First-principles data

r2SCAN predicts that Al3Sr3Zn2 in Cmcm has an imaginary part of the interband dielectric function at 0.5 eV of 42, an imaginary part of the interband dielectric function at 0.75 eV of 36, an imaginary part of the interband dielectric function at 1 eV of 26, an imaginary part of the interband dielectric function at 1.25 eV of 23, an imaginary part of the interband dielectric function at 1.5 eV of 20 and an imaginary part of the interband dielectric function at 2 eV of 17.
r2SCAN gives Pd6AuZn5 in Immm an imaginary part of the interband dielectric function at 3 eV of 9.8 and an imaginary part of the interband dielectric function at 5 eV of 5.3.
r2SCAN gives MgPtZr in Pnma an imaginary part of the interband dielectric function at 3 eV of 12 and an imaginary part of the interband dielectric function at 5 eV of 9.2.
r2SCAN gives Sc6Pd2In in Immm an imaginary part of the interband dielectric function at 3 eV of 9.1 and an imaginary part of the interband dielectric function at 5 eV of 7.8.